DFT results

dried amorphous SiO2, with strained, exposed Si and 1.4 free OH per nm², N atom (bonded to 2 C and Ta, and to Si of the surface; one of 2 alike) of intact adsorbed Ta(NMe2)5, coverage 0.69 per nm² / HSE06 ΔSCF on r2SCAN+rVV10 geometries (remark: not checked against measurements; one small patch, and a learned potential made the glass; the surface is metastable, as it has a lower form; at best metastable, as a reacted form is lower) / nitrogen 1s core-level binding-energy shift relative to N bonded to 2 C and Ta in gaseous Ta[N(CH3)2]5, mean of 5 atoms of this kind 1.62 eV
Si3N4/GaN structure with polar interfaces, N atom (bonded to 3 Si at 1.75 to 1.95 Å; 2.4 Å from the defect's centre; 3.6 Å into the amorphous Si3N4 from the interface at the N face (000-1) of GaN) at interstitial H (charge +1; 1.9 Å into the amorphous Si3N4 from the interface at the N face (000-1) of GaN) in a stack / PBEsol ΔSCF on HSE06 geometries (remark: atoms' shifts narrowly missed their lab check; one small model of the interface; includes this model's interface dipole) / EB(N 1s) − ⟨EB⟩(N 1s inside defect-free GaN) 1.17 eV / N 1s core-level shift in the initial-state approximation, relative to the average for atoms inside the GaN in the absence of the defect 0.72 eV / N 1s final-state shift vs. the average peak position in the interior of the pristine GaN 0.45 eV
SiO2/Si3N4 interface, N atom (bonded to 3 Si at 1.71 to 1.76 Å; 6.6 Å from the defect's centre; 2.9 Å into the amorphous Si3N4 from the interface) at interstitial O (charge -2; 0.8 Å into the amorphous SiO2 from the interface) in a stack / PBEsol ΔSCF on HSE06 geometries (remark: atoms' shifts narrowly missed their lab check; one small model of the interface; atoms move off their sites; not converged with the cell's size) / N 1s core-level shift with respect to the mean binding energy in the interior of a-Si3N4 without the defect -0.77 eV / N 1s binding energy shift due to initial-state effects, relative to the line averaged over the interior of the amorphous Si3N4 before the defect is introduced -0.96 eV
hexagonal GaN, Cd atom occupying a Ga lattice site (Cd_Ga), charge -1, atom: N with 3 Ga at 1.89 to 1.90 Å and 1 Cd at 2.18 Å, 2.2 Å from the defect / r2SCAN ΔSCF (remark: such values missed their lab check) / N 1s binding energy shift with respect to the pristine bulk -1.02 eV / N 1s initial-state CLS vs. defect-free bulk -0.99 eV / screening contribution to the N 1s binding-energy shift with respect to the pristine crystal -0.03 eV